- P21/c monoclinic phase of HfO<sub>2</sub> with Sc dopants at 6.25% of cation sites and charge-neutralizing O vacancies at 1.56% of sites, epitaxially strained to the (001) plane of the polar phase at +2% biaxial strain, in its own lowest-energy orientation, single Hf<sub>30</sub>Sc<sub>2</sub>O<sub>63</sub> SQS: GGA-PBEsol (remark: not checked against measurements) energy relative to the polar Pca21 film -92.1 meV per formula unit
- HfO<sub>2</sub> + 6.25 at.% Y (cation basis), orthorhombic Pbca, antipolar, with 1.56% of O sites empty to balance the dopant charge, epitaxially strained to the (111) plane of the polar phase at +3% biaxial strain, in its own lowest-energy orientation, single Hf<sub>30</sub>Y<sub>2</sub>O<sub>63</sub> SQS: LDA (remark: not checked against measurements) energy relative to the polar Pca21 film -3.8 meV per formula unit